Computed values

HfNb2Al2C2 in P-3m1, trigonal | r²SCAN | atomic volume: 14.4 Å³/atom